tetragonal TaCu2Al (P4mm, no. 99), (110) surface, thickness t = 9.9 Å; LDA; density of states within about 0.2 eV of the Fermi level 0.540 states/eV per atom
PtNi2CuAl4 (P4mm), (110) surface, 4.1 Å film; r2SCAN; density of states within about 0.2 eV of the Fermi level 0.364 states/eV per atom
PdAu2Zn2 (R-3m), (0001) surface, 9.5 Å film; r²SCAN+SOC (remark: doubtful); density of states within about 0.2 eV of the Fermi level 0.239 states/eV per atom
rhombohedral CuFeSb (R3m, no. 160), (11-20) surface, thickness t = 4.1 Å; r2SCAN; density of states within about 0.2 eV of the Fermi level 0.375 states/eV per atom; spin polarisation near the Fermi level -7.25 %; largest spin moment on one atom 3.250 μB
tetragonal Pt2Ag3 (I4/mmm, no. 139); r2SCAN; density of states within about 0.2 eV of the Fermi level 0.403 states/eV per atom
Rh3Si (I4/mcm); rev-vdW-DF2; density of states within about 0.2 eV of the Fermi level 0.843 states/eV per atom
monoclinic CaMg3Zn (P21/m, no. 11), (010) surface, thickness t = 8.5 Å; r²SCAN+D3(BJ) (remark: doubtful); density of states within about 0.2 eV of the Fermi level 0.453 states/eV per atom
hexagonal HfCuZn (P-62m, no. 189), (10-10) surface, thickness t = 11.7 Å; r²SCAN+SOC; density of states within about 0.2 eV of the Fermi level 0.753 states/eV per atom
Ti4In, slab cut parallel to the (010) plane, thickness ≈ 8 Å, indexed as {001} in the underlying tetragonal cell; r2SCAN (remark: doubtful: the cells may be in different spin or electronic states, so their differences needn't come from the stated change); density of states within about 0.2 eV of the Fermi level 1.657 states/eV per atom
Ag2Cu3, slab cut parallel to the (101) plane, thickness t ≈ 8 Å; vdW-DF-cx; density of states within about 0.2 eV of the Fermi level 0.335 states/eV per atom
monoclinic ScHfTe4 (P2/m, no. 10); vdW-DF-cx; density of states within about 0.2 eV of the Fermi level 0.371 states/eV per atom
cubic Sc6In2O (Fm-3m, no. 225), (111) surface, thickness t = 20.5 Å; r²SCAN+D3(BJ); density of states within about 0.2 eV of the Fermi level 1.168 states/eV per atom
Ti2TaRu3 (Cmmm), (010) surface, 19.5 Å film; WC; density of states within about 0.2 eV of the Fermi level 0.569 states/eV per atom
tetragonal Nb5W3 (P4/mmm, no. 123), (110) surface, thickness t = 4.5 Å; HSE06; density of states within about 0.2 eV of the Fermi level 1.209 states/eV per atom
monoclinic CoMnS3 (P21/m, no. 11); r2SCAN; density of states within about 0.2 eV of the Fermi level 0.350 states/eV per atom; spin polarisation near the Fermi level 99.89 %; largest spin moment on one atom 3.714 μB
tetragonal Ag5SF4 (I4/m, no. 87), (110) surface, thickness t = 11.0 Å; vdW-DF-cx; density of states within about 0.2 eV of the Fermi level 0.458 states/eV per atom
monoclinic NbV6Mo2 (C2/m, no. 12), (001) surface, thickness t = 8.7 Å; HSE06; density of states within about 0.2 eV of the Fermi level 0.943 states/eV per atom
tetragonal BaCo2B2 (I4/mmm, no. 139); HSE12; density of states within about 0.2 eV of the Fermi level 0.183 states/eV per atom
SrLa2Cu6, slab cut parallel to the (10-10) plane, ~13 Å thick ({11-20} of the parent hexagonal lattice), outermost Cu replaced by Li; WC; density of states within about 0.2 eV of the Fermi level 0.939 states/eV per atom; largest spin moment on one atom 0.012 μB
beta-Mn-type Mo3Al2C, (001) surface, thickness t = 5.1 Å; r²SCAN+SOC; density of states within about 0.2 eV of the Fermi level 0.724 states/eV per atom
ScAu2Zn (Fm-3m); PBEsol; density of states within about 0.2 eV of the Fermi level 0.481 states/eV per atom; mean Fermi velocity 7.368 10⁵ m/s
ScCu3Ga2 (P63/mmc), (10-10) surface, 10.7 Å film; HSE06; density of states within about 0.2 eV of the Fermi level 0.339 states/eV per atom
tetragonal ZrBi (P4/nmm, no. 129), (101) surface, thickness t = 13.4 Å; LDA; density of states within about 0.2 eV of the Fermi level 0.699 states/eV per atom
Co2SnGe (P21/c), (010) surface, 9.4 Å film; PBEsol; density of states within about 0.2 eV of the Fermi level 0.759 states/eV per atom
tetragonal Rh4Cu (I4/m, no. 87), (110) surface, thickness t = 12.6 Å; WC; density of states within about 0.2 eV of the Fermi level 1.373 states/eV per atom
Au2SnBi2 (P21/m); optB86b-vdW; density of states within about 0.2 eV of the Fermi level 0.391 states/eV per atom
orthorhombic V2WSi6 (C222, no. 21); OFR2; density of states within about 0.2 eV of the Fermi level 0.448 states/eV per atom
trigonal TiWP2 (P-3m1, no. 164), (11-20) surface, thickness t = 11.2 Å; r²SCAN+SOC; density of states within about 0.2 eV of the Fermi level 0.629 states/eV per atom
tetragonal Y5Sc4Rh4 (I4/m, no. 87), (101) surface, thickness t = 7.8 Å; r2SCAN; density of states within about 0.2 eV of the Fermi level 0.871 states/eV per atom
hexagonal PdAg (P-6m2, no. 187), (11-20) surface, thickness t = 5.6 Å; optB88-vdW; density of states within about 0.2 eV of the Fermi level 0.713 states/eV per atom
Pt2Cu, slab cut parallel to the (001) plane, thickness t ≈ 11 Å; r2SCAN; density of states within about 0.2 eV of the Fermi level 1.332 states/eV per atom
L10 PdCd, (110) surface, thickness t = 4.2 Å; r2SCAN; density of states within about 0.2 eV of the Fermi level 0.369 states/eV per atom